Calculated properties

With HSE, we obtain for S on O's site in HfZrO4 (space group Pc) (polar orthorhombic phase, Hf and Zr in alternate (001) planes, charge +3, spin 1/2, on the O site with 2 Hf and 1 Zr at a mean 2.11 Å, about C1 symmetry, nucleus: Hf with 7 O at 2.06 to 2.35 Å and 1 S at 2.97 Å, 2.97 Å from the atom with the most spin) (remark: this charge is never the stable one; the isotropic part lacks core polarization) an isotropic hyperfine coupling constant of ¹⁷⁷Hf of 8.66 MHz and a dipolar ¹⁷⁷Hf hyperfine coupling constant T (A∥ = a_iso + 2T) of 1.20 MHz. Calculations on the formation of [Ge(C₉H₆NO)(OH)₄]⁻ and H₂O from [Ge(OH)₅]⁻ and C₉H₇NO in aqueous media (ligand, in any protonation state: 8-hydroxyquinolinate) with PBE0-D3(BJ)/SMD//B3LYP-D4 with no outer waters (remark: not checked against measurements, and ωB97M-V/SMD's mean absolute error on binding constants is 9.3 log units) yield a log Keq at 25 °C of 2.6. Calculations on the reaction Sc(TMEDA)* + 3 F* → Sc vacancy + ScF3(TMEDA)(g) (TMEDA = tetramethylethylenediamine) at a top Sc atom (originally bonded to 6 F) on sixfold-coordinated site on ScF₃(100) (1.62 nm² cell) with rev-vdW-DF2//r2SCAN+rVV10 (remark: not checked against measurements; includes a rearrangement of the surface; the vacancy's form may be peculiar to r2SCAN+rVV10) yield an energy cost of releasing the etch product from the surface into the gas phase of 4.40 eV. With rev-vdW-DF2, we obtain for N(CH₃)₂* → CH₃NCH₂* + H* over the clean Al-terminated D023-ZrAl₃(110) surface (remark: this method missed its lab check) an Ea from the adsorbed reactant of 1.55 eV. With r2SCAN-D4//ωB97X-D3(BJ), we obtain for the gas-phase dissociative ionization e⁻ + SeH(hmds) → Se(hmds)⁺ + H + 2 e⁻ (hmds: bis(trimethylsilyl)amido) (remark: not checked against measurements; a ground state's spin is unsure) a thermodynamic threshold energy at 0 K of 9.98 eV. Calculations on the sublimation 1/2 Al2(C8H15N2)2(Et)4(s) → AlC12H25N2(g) (C8H15N2 has SMILES CCC(C)N=C1CCC[N-]1) (molecular crystal, space group P21/c, 2 formula units per primitive cell) with rev-vdW-DF2 (remark: this method missed its lab check on differences between like compounds) yield a ΔE_ZPE (gas minus crystal) of -7.0 kJ mol⁻¹. With r²SCAN, we obtain for TiN (space group No. 225) (under a constant hydrostatic pressure of 8 GPa, in tension along [111], other stresses relaxed, stress and strain counted from the hydrostatic state) (remark: past the first instability in r2SCAN) a smallest Christoffel matrix eigenvalue ρv² over all directions at 17.5% tensile strain of 44.1 GPa. Calculations on Rh(Me-amd)(CO)2 adsorbed on Rh(111) precovered with 10.2 Si per nm² (1.57 nm² cell, Me-amd: N,N'-dimethylacetamidinate) with rev-vdW-DF2 (remark: the surface itself rearranges) yield a Bader net charge Q_ads of -0.92 e, a ΔΦ (after minus before adsorption) of -1.06 eV and an upper end of the adsorbate's harmonic vibrational spectrum of 3065 cm^-1. With RPBE//r2SCAN+rVV10, we obtain for the etch step (*Si)SiCl3 + *Si-Cl → *Si-*Si + SiCl4(g), where the two that stay were already bonded before the step (SiCl4 leaving, with a neighbour's Cl; once the site has reacted with 2 Cl2; Ge in place of one of the site's Si neighbours) on Si(100)-(2×1) passivated with one Cl per dimer atom (two per dimer) (1.18 nm² cell) (remark: r2SCAN+rVV10 missed its lab check on desorption; a ligand bridges two atoms, which the equation doesn't show; includes the strain of a crowded layer; other bonds change too) a reaction energy with the separated products as the final state of -2.97 eV. With binary-encounter-Bethe (BEB) theory on G0W0 levels//ωB97X-D3(BJ), we obtain for gaseous GeI4 (name: germanium tetraiodide) (remark: not checked against measurements) a total electron-impact ionization cross section Q_ion(70 eV) of 24.8 Å², a total electron-impact ionization cross section Q_ion(100 eV) of 22.4 Å², a total electron-impact ionization cross section Q_ion(200 eV) of 16.0 Å², a total electron-impact ionization cross section Q_ion(500 eV) of 8.68 Å² and a total electron-impact ionization cross section Q_ion(1000 eV) of 5.09 Å². With HSE, we obtain for Ta on Sn's site next to Zn on Sn's site in rutile SnO2 (space group P42/mnm) (charge +1, spin 1, about C1 symmetry, nucleus: Sn with 6 O at 2.01 to 2.15 Å, 2.15 Å from the atom with the most spin, mean of 2 alike) (remark: the isotropic part lacks core polarization) an a_iso(¹¹⁹Sn) of 69.1 MHz and an axial component b of the tin-119 hyperfine tensor (A∥ = A_iso + 2b) of 2.93 MHz. Calculations on substitutional Na on the Al site (Na_Al) in alpha-Al₂O₃ (charge +1, spin 3/2, about C3 symmetry, nucleus: Al with 6 O at 1.78 to 2.03 Å, 1.96 Å from the atom with the most spin, mean of 3 alike) with DD-PBE0 on HSE06 geometries (remark: the ground state is unsure; the isotropic part lacks core polarization) yield an isotropic component of the aluminum-27 hyperfine interaction of -5.63 MHz and an axial part b of the aluminum-27 hyperfine interaction (A∥ = A_iso + 2b) of 0.34 MHz. Calculations on an O atom (bonded to Ru) of intact adsorbed RuO4 on bare Pt(111) (coverage 0.94 per nm²) with r2SCAN ΔSCF on r2SCAN+rVV10 geometries (remark: not checked against measurements) yield an O 1s BE shift, initial-state part (adsorbate-free surface WF added, reference: O bonded to Ru in gas-phase RuO₄) of -0.76 eV. With DD-RSH-CAM, we obtain for substitutional I on the P site (I_P) in In₄AsP₃ (space group No. 215) (an ordered alloy) a r_min(I–In), charge state q = +2 of 3.00 angstrom and a distance of the I atom from the lattice site, charge +2 of 0.01 angstrom. With PBEsol on HSE06 geometries, we obtain for the Ga–Li complex (Ga_Al–Li_Al) in 2H-AlN (charge +1, spin 3/2, about Cs symmetry) an integrated spin density summed over all Al sites of 0.05 electrons, an integrated spin density summed over all Ga sites of 0.00 electrons, an integrated spin density summed over all Li sites of 0.10 electrons and an integrated spin density summed over all N sites of 2.84 electrons. With r2SCAN+rVV10+SOC, we obtain for adjacent substitutional niobium (on the tungsten site) and fluorine (on the sulfur site) in free-standing monolayer 2H-WS₂ (remark: such values missed their lab check) a (1-/0) defect level above the top of the valence band of 1.77 eV, a (1-/0) defect level below the bottom of the conduction band of -0.06 eV and an ε(0/-1) vs. vacuum of -3.95 eV. With HSE, we obtain for tetragonal P42/nmc Hf₀.₅Zr₀.₅O₂ co-doped with La on 3.12% of cation sites and H on 1.56% of anion sites (stress-free, one quasi-random Zr16Hf15LaO63H cell) (remark: not checked against measurements) a theoretical bandgap (counting any defect levels) of 5.65 eV. Calculations on interstitial hydrogen near the Al₂O₃/Si(001) heterointerface (7.9 Å into the Si from interface 2, the lower (001) face of Si against Al2O3, bonded to 2 Si at charge +1, bonded to 1 Si at charge -1) with HISS (remark: one site in one model; its depth differs with its charge; the same calculation in HSE06 missed its lab check) yield a (+1/-1) charge transition level above the Si VBM of 1.06 eV. Calculations on gaseous TiCp(NH2)3 (name: triamido(cyclopentadienyl)titanium) with binary-encounter-Bethe (BEB) theory on G0W0 levels//ωB97X-D3(BJ) (remark: not checked against measurements) yield a total electron-impact ionization cross section Q_ion(70 eV) of 25.7 Å², a total electron-impact ionization cross section Q_ion(100 eV) of 24.9 Å², a total electron-impact ionization cross section Q_ion(200 eV) of 19.8 Å², a total electron-impact ionization cross section Q_ion(500 eV) of 11.6 Å² and a total electron-impact ionization cross section Q_ion(1000 eV) of 7.07 Å². Calculations on a surface Cu atom (bonded to O; 1.1 Å below the adsorbate-free surface's top heavy atom; one of 2 alike) beside reacted NF3 (split into NO (with O from the slab, with no bond to the surface) and 3 × F (on Cu)) on clean Cu₂O(111) surface (coverage 0.81 per nm²) with HSE06 ΔSCF on r2SCAN+rVV10 geometries (remark: its lab check passed, but had no case like this; another termination may be more stable; the surface is metastable, as it has a lower form; includes a rearrangement of the slab; other products may be lower; less sure, as electrons probably drifted into a level that the hole pulls down; less sure for a transition metal in a compound) yield a ΔEB(Cu 2p3/2) relative to the substrate line of -0.02 eV. With r²SCAN, we obtain for an added fluorine atom in amorphous Ta₃₆Si₁₄N₅₀ (mean over cells, at the most stable site) (remark: a most stable site has a host atom moved to another place, and a lower one may have been missed; a learned potential made the glass) a F–host nearest-neighbor distance of 2.14 angstrom and a fluorine coordination number of 2.7. With r2SCAN+rVV10, we obtain for the reaction Ta-N + NH3 → Ta-NH2 + H-N of one molecule with one Ta-N bond in amorphous Ta3N5 (at one 1.97 Å bond picked for a low transition state, with the attacked Ta bonded to 5 N, and the leaving N to 3 Ta at angles of 100° and 135° to the bond, before the molecule comes) (remark: a learned potential made the glass) a Bader effective charge of the Ta being attacked of 2.56 e and a Bader charge on the leaving N atom of -1.49 e. With RPBE, we obtain for diffusion of Mg along the fcc Ir Σ5 (210)[001] symmetric tilt GB (remark: the same calculation in r2SCAN missed its lab check) an energy change on segregation from the lowest-energy site in bulk Ir (negative if energetically favourable) of -0.59 eV. Calculations on an ordered monolayer of the phosphonic acid C18H39O3P (R-PO(OH)2 → RPO3H* + ½ H2, R = octadecyl) on uncoated W₂N(001) in the tetragonal β-Mo₂N structure type (3.64 molecules per nm², 2 per cell) with rev-vdW-DF2 (remark: this kind of calculation missed its lab check) yield a d_SAM (top uncoated-surface atom to top adsorbate atom, excl. H) of 17.4 angstrom. With DD-r2SCAN, we obtain for the Mg–vacancy complex (Mg_C–V_C) in C (space group No. 227) (in its lowest form at each charge) (remark: the spin is unsure) a relaxation volume in charge state -1 with the Fermi level at the valence band maximum of 6.2 Å^3, a relaxation volume for q = -1, EF at the CBM of 5.3 Å^3, a min. slope of formation energy vs. (001) biaxial tensile strain across orientational variants of the defect, q = -1, EF = VBM of -404 meV/%, a (dE_f/dε_∥)_max over orientations, (001) biaxial strain, tension positive, q = -1, EF = E_VBM of -281 meV/%, a lowest slope of formation energy vs. tensile strain among defect orientations, uniaxial stress along [110], charge -1, Fermi level at the valence band maximum of -290 meV/% and a maximum strain derivative of the defect formation energy over orientations, uniaxial tension along [110], charge state -1, Fermi level at the VBM of -97 meV/%. Calculations on an O atom (bonded to 4 In and 1 Zn; 3.19 Å from the defect) at an O vacancy holding one H (charge +1; as H on metal; the missing O was bonded to 4 In; nearest metals In at 2.1 Å, In at 2.2 Å, In at 2.3 Å, In at 2.8 Å and In at 3.8 Å) in a-InGaZnO (In:Ga:Zn = 4:1:1) with r²SCAN (remark: not checked against measurements; a learned potential made the glass; without the cell's charged background, about 0.2 eV higher per unit of positive charge; with the core hole its sign may differ) yield an initial-state O 1s core-level shift (CLS) from the mean O binding energy in the defect-free film of 0.33 eV and an O 1s binding energy shift without final-state effects, relative to the same atom in the absence of the defect of 0.08 eV. With r²SCAN, we obtain for the 13 O atoms (those within 4 Å of the defect) at an O vacancy (charge +2; the missing O was bonded to 2 In and 1 Ga; nearest metals In at 2.2 Å, In at 2.2 Å, Ga at 2.9 Å, In at 3.1 Å and Ga at 3.2 Å) in a-In-Ga-O (cation ratio In:Ga = 2:1) (remark: not checked against measurements; a learned potential made the glass; without the cell's charged background, about 0.2 eV higher per unit of positive charge) an average O 1s XPS binding-energy shift (initial-state approximation, referenced to the same atoms without the defect) of 0.16 eV. With optB88-vdW//rev-vdW-DF2, we obtain for SiH3SiH2 adsorbed on Mo(321) precovered with 6.3 Br per nm² (1.11 nm² cell) (remark: the same calculation in rev-vdW-DF2 missed its lab check on clean surfaces; the layer rearranges into a higher form than its reference, and a lower one may exist; an adsorbate has partly split; an adsorbed state may be short-lived) a ΔΔE_ads vs. clean surface (positive = weaker binding) of 1.85 eV. Calculations on gaseous Mo(EtCp)(CO)2(NO) (name: dicarbonyl(ethylcyclopentadienyl)(nitrosyl)molybdenum) with binary-encounter-Bethe (BEB) theory on G0W0 levels//ωB97X-D3(BJ) (remark: not checked against measurements) yield a total electron-impact ionization cross section Q_ion(50 eV) of 30.2 Å², a total electron-impact ionization cross section Q_ion(70 eV) of 32.3 Å², a total electron-impact ionization cross section Q_ion(100 eV) of 31.9 Å², a total electron-impact ionization cross section Q_ion(200 eV) of 25.8 Å², a total electron-impact ionization cross section Q_ion(500 eV) of 15.4 Å² and a total electron-impact ionization cross section Q_ion(1000 eV) of 9.43 Å². With ωB97M-V//ωB97X-D3(BJ), we obtain for the gas-phase ion-pair formation e⁻ + VCpF → VF⁺ + Cp⁻ + e⁻ (remark: not checked against measurements) a thermodynamic threshold energy at 0 K of 10.09 eV. With RPBE//r2SCAN+rVV10, we obtain for the ligand transfer F* + GeCl4 → Cl* + GeFCl3, which hands Cl to a top Hf atom (originally bonded to 5 F and 1 O) on amorphous HfO₂ surface with an F coverage of 6.7 nm⁻² (1.19 nm² cell) (remark: not checked against measurements; one patch of a glass that a learned potential made; the surface is metastable, as it has a lower form) an adsorption energy of the reactant in the initial state, negative when bound of 0.36 eV, an overall reaction energy, separated reactants to separated products of 0.40 eV, an energy of reaction from the isolated reactants to the adsorbed products, without desorption of 0.55 eV and an energy change on desorption of the gaseous product of -0.16 eV. With rev-vdW-DF2, we obtain for Ru(acac)2(CO)2 adsorbed on Ru(0001) precovered with 13.2 Al per nm² (1.59 nm² cell, acac: acetylacetonate) (remark: the surface itself rearranges; the search may have missed a lower arrangement of the layer) a nearest surface Al distance from adsorbate Ru of 3.12 angstrom.